{"formula": "ordered Cu₂Zn₀.₅Cd₀.₅SnS₄", "sg": "C2", "xc": "r²SCAN0", "calculated E_gap [eV]": 2.2}
{"formula": "ZrPtZnIn(110) slab", "sg": "F4̄3m", "case": "4.6 Å thick film", "xc": "hybrid DFT (HSE06)", "workfunction [eV]": 4.4}
{"formula": "Ir4Rh5", "sg": "I4/mmm", "case": "(110) surface, 11.4 Å film", "xc": "r²SCAN+SOC", "density of states within about 0.2 eV of the Fermi energy [states/eV per atom]": 1.149}
{"formula": "HfPd₅In₄(110) slab", "sg": "P4/mmm", "case": "9.4 Å thick film", "xc": "BEEF-vdW", "remark": "doubtful: it includes the strain energy of another functional's geometry", "surface energy σ [J/m²]": 0.8}
{"formula": "Sr₆Sb₃O₂", "case": "(101) slab, film thickness ~15 Å, plane indexed on the ordered lattice, C replacing the outermost O atoms", "xc": "hybrid DFT (HSE06)", "workfunction [eV]": 3.5}
{"formula": "silicon diarsenide", "case": "neutral As vacancy (V(As)) (site 3 of 4) in a sheet, cell size N_atoms = 48", "xc": "DFT (r2SCAN)", "net magnetic moment of the simulation cell (spin only) [μB]": 1, "largest on-site spin moment [μB]": 0.203}
{"formula": "TaPd₂Cu(110) slab", "sg": "P4/mmm", "case": "6.0 Å thick film", "xc": "hybrid DFT (HSE06)", "workfunction [eV]": 4.5}
{"formula": "TiSi", "case": "(010) film, about 8 Å thick, with Nb for the outermost Ti", "xc": "DFT (LDA)", "workfunction [eV]": 4.1}
{"formula": "ordered Sc₀.₂₅In₀.₂₅Al₀.₅N", "sg": "Pmm2", "case": "neutral Al vacancy (V(Al)) (site 1 of 2), 32-atom cell, chemical potentials of the pure elements", "xc": "DFT (PBEsol)", "energy of formation [eV]": 7.3}
{"formula": "hafnium nitride", "sg": "P6₃/mmc", "xc": "DFT (PBEsol)", "formation energy [eV atom⁻¹]": -1.8, "lab value": "HfN (B1, Fm-3m): formation enthalpy = -88.2 kcal/mol (298 K)"}
{"formula": "RhPtGe", "sg": "F4̄3m", "xc": "DFT (PBEsol)", "frequency of the lowest Γ-point optical mode (negative values denote imaginary frequencies) [cm-1]": 186.8}
{"formula": "IrNi₃Cu₂", "sg": "P3̄m1", "xc": "DFT (PBEsol)", "remark": "doubtful", "largest on-site spin moment [μB]": 0.358}
{"formula": "ordered Mg₀.₆₂₅Zn₀.₃₇₅O", "sg": "I4/mmm", "case": "Cu substitutional on Mg (Cu(Mg)) (site 2 of 2), site fraction 1/10", "xc": "r²SCAN+D3(BJ)-ATM", "net magnetic moment of the simulation cell (spin only) [μB]": 1, "largest on-site spin moment [μB]": 0.652}
{"formula": "rock-salt lead telluride(110) slab", "case": "11.4 Å thick film", "xc": "DFT (PBEsol)", "surface energy σ [J/m²]": 0.4}
{"formula": "ε-indium sulfide(101̄0) slab", "case": "5.7 Å thick film", "xc": "DFT (r2SCAN)", "surface energy σ [J/m²]": 0.4}
{"formula": "FeCo₃Pd₃(010) slab", "sg": "Imm2", "case": "8.9 Å thick film", "xc": "hybrid DFT (HSE06)", "density of states within about 0.2 eV of the Fermi energy [states/eV per atom]": 0.315, "degree of spin polarisation around EF [%]": -30.62, "largest on-site spin moment [μB]": 3.495}